Computed values

Mn2Cd5Ga (space group Pbam) by PBEsol+DMFT -> largest long-lived d-shell local moment in the paramagnetic state 3.390 μ_B, largest instantaneous d-shell moment m_inst 3.525 μ_B
TiSn2Se6 (space group R-3) by PBEsol+DMFT -> largest long-lived d-shell local moment in the paramagnetic state 0.050 μ_B, largest instantaneous d-shell moment m_inst 1.416 μ_B, mass enhancement m*/m 1.054
PdNi2 (space group P-3m1) by PBEsol+DMFT -> largest long-lived d-shell local moment in the paramagnetic state 0.489 μ_B, largest instantaneous d-shell moment m_inst 1.051 μ_B, mass enhancement m*/m 2.776
TiCo5Al4 (space group P4/mmm) by PBEsol+DMFT -> largest long-lived d-shell local moment in the paramagnetic state 0.221 μ_B, largest instantaneous d-shell moment m_inst 1.593 μ_B, mass enhancement m*/m 1.449
Au3NiIn2 (space group P3m1) by PBEsol+DMFT -> largest long-lived d-shell local moment in the paramagnetic state 0.179 μ_B, largest instantaneous d-shell moment m_inst 0.994 μ_B, mass enhancement m*/m 1.354
CaCu2O3 (space group Pmmn) by PBEsol+DMFT -> largest long-lived d-shell local moment in the paramagnetic state 0.821 μ_B, largest instantaneous d-shell moment m_inst 0.930 μ_B
LuScNi2Ga4 (space group Amm2) by PBEsol+DMFT -> largest long-lived d-shell local moment in the paramagnetic state 0.026 μ_B, largest instantaneous d-shell moment m_inst 1.004 μ_B, mass enhancement m*/m 1.067
γ-MoC (space group P-6m2) by PBEsol+DMFT -> largest long-lived d-shell local moment in the paramagnetic state 0.077 μ_B, largest instantaneous d-shell moment m_inst 1.703 μ_B, mass enhancement m*/m 1.060
C6H18Cr2N12 (space group R-3), -0.8% [1-100] uniaxial strain by PBEsol+DMFT -> largest long-lived d-shell local moment in the paramagnetic state 3.101 μ_B, largest instantaneous d-shell moment m_inst 3.257 μ_B
MnAs2O6 (space group P-31m), cell parameters taken from MnSb2O6 by PBEsol+DMFT -> largest long-lived d-shell local moment in the paramagnetic state 4.903 μ_B, largest instantaneous d-shell moment m_inst 4.913 μ_B
Fe5Al6 (space group Immm), biaxial ε∥ = -0.5%, (010) plane by PBEsol+DMFT -> largest long-lived d-shell local moment in the paramagnetic state 1.639 μ_B, largest instantaneous d-shell moment m_inst 2.139 μ_B
FePtCuNi2 (space group Pm), Pm ordering, 47% unlike pairs by PBEsol+DMFT -> largest long-lived d-shell local moment in the paramagnetic state 2.407 μ_B, largest instantaneous d-shell moment m_inst 2.687 μ_B